{"compound": "monoclinic AuCuPb4Sn4", "space_group": "C2", "system": "(001) plane strained biaxially by +2%, remaining dimensions unchanged", "method": "DFT (PBE)", "mean distance to the nearest neighbour [Å]": 2.885, "shortest distance from Sn to its first shell of neighbours [Å]": 2.774, "longest distance from Sn to its first shell of neighbours [Å]": 3.549}
{"compound": "Br2CoCrS2", "system": "atomically thin sheet, +1.6% in-plane biaxial strain", "method": "DFT (PBEsol)", "mean distance to the nearest neighbour [Å]": 2.333, "height between the outermost atoms [Å]": 5.413, "shortest distance from Co to its first shell of neighbours [Å]": 2.235, "longest distance from Co to its first shell of neighbours [Å]": 2.383}
{"compound": "rhombohedral AlAsPTl", "space_group": "R3m", "system": "fixed InAlPAs cell", "method": "DFT-LDA", "mean distance to the nearest neighbour [Å]": 2.439, "mean distance from the Tl site to its 4 nearest neighbours [Å]": 2.558}
{"compound": "monoclinic Ir3O8Ti", "space_group": "P2/m", "system": "+3% strain along [001], no Poisson relaxation", "method": "DFT-LDA", "mean distance to the nearest neighbour [Å]": 1.975, "shortest distance from Ti to its first shell of neighbours [Å]": 1.984, "longest distance from Ti to its first shell of neighbours [Å]": 1.985}
{"compound": "tetragonal lutetium nickel borocarbide (LuNi2B2C)", "space_group": "I4/mmm", "system": "(110) plane strained biaxially by +3.6%, remaining dimensions unchanged", "method": "DFT (PBEsol)", "mean distance to the nearest neighbour [Å]": 1.868, "shortest distance from C to its first shell of neighbours [Å]": 1.517, "longest distance from C to its first shell of neighbours [Å]": 1.517}
{"compound": "tetragonal FeNi6Pt", "space_group": "P4/mmm", "system": "sheared by +3.6% between the [110] and [001] axes", "method": "DFT (PBEsol)", "mean distance to the nearest neighbour [Å]": 2.443, "shortest distance from Ni to its first shell of neighbours [Å]": 2.420, "longest distance from Ni to its first shell of neighbours [Å]": 2.599}
{"compound": "monoclinic B4CoFe2Ni", "space_group": "Pm", "system": "sheared by +1.2% between the [100] and [010] axes", "method": "DFT (PBEsol)", "mean distance to the nearest neighbour [Å]": 1.945, "shortest distance from Co to its first shell of neighbours [Å]": 2.079, "longest distance from Co to its first shell of neighbours [Å]": 2.128}
{"compound": "InAlN2", "space_group": "P3m1", "system": "+3% uniaxial strain along [0001], other dimensions held", "method": "DFT (PBEsol)", "mean distance to the nearest neighbour [Å]": 2.002, "shortest distance from Al to its first shell of neighbours [Å]": 1.900, "longest distance from Al to its first shell of neighbours [Å]": 2.003}